DFT results

| Compound | Space group | Theory | Result |
|---|---|---|---|
| In1 Mn1 S5 Sn2 | P21, monoclinic | r²SCAN+rVV10 | effective mass of electrons at an angle of 8° to [10−1] 1.9 m_0; effective mass of electrons at an angle of 31° to the normal of the (100) plane 2.2 m_0; b-axis electron effective mass 3.6 m_0 |
| C12H16N2O5S | P-1, triclinic | r²SCAN+rVV10 | effective mass of electrons in the [10−1] direction 2.9 m_0; effective mass of electrons at an angle of 17° to [101] 3.6 m_0 |
| Al2 O12 Si4 | P-1, triclinic | r²SCAN+rVV10 | electron effective mass at 28° from the b axis 7.7 m_0; electron effective mass in a direction tilted 45 degrees from the c axis 10 m_0; electron m* at 38° relative to the a–b plane normal 20 m_0 |
| Na4 Pu1 S8 Tb3 | R-3m, rhombohedral | r2SCAN | electron effective mass in the ab plane 7.1 m_0 |
| TiVI6 | P-31m | r²SCAN+U+rVV10 | electron effective mass in the ab plane 5.2 m_0; effective electron mass in the c direction 1.3 m_0 |
| Bi1 Ni2 O6 Tb1 | R3, rhombohedral | r²SCAN+U | electron effective mass in the ab plane 0.50 m_0; effective electron mass in the c direction 0.61 m_0 |
| I1 Np1 O2 | P21/m, monoclinic | r²SCAN+rVV10 | a-axis electron effective mass 2.6 m_0; b-axis electron effective mass 5.2 m_0 |
| RuOCl2 | Immm | r²SCAN+rVV10 | b-axis electron effective mass 0.16 m_0; a-axis electron effective mass 11 m_0 |
| Cl4 Na2 Pd1 | P4/ncc, tetragonal | r2SCAN | electron effective mass in the ab plane 1.1 m_0; effective electron mass in the c direction 5.6 m_0 |
| Cl7 Nb3 Se1 | P3m1, trigonal | r²SCAN+rVV10 | electron effective mass in the ab plane 6.4 m_0; effective electron mass in the c direction 1.7 m_0 |
| Cd1 K2 Mg1 Sb2 | P-4m2, tetragonal | r²SCAN+rVV10 | electron effective mass in the ab plane 0.14 m_0; effective electron mass in the c direction 0.55 m_0 |
| Au1 K2 O2 Rb1 | Pnnm, orthorhombic | r2SCAN | effective electron mass in the c direction 0.54 m_0; a-axis electron effective mass 1.1 m_0; b-axis electron effective mass 4.0 m_0 |